DFT results

Na2 Te3 Th1 in No. 12
functional: hybrid DFT (HSE06)
calculated direct gap Eg^dir: 2.28 eV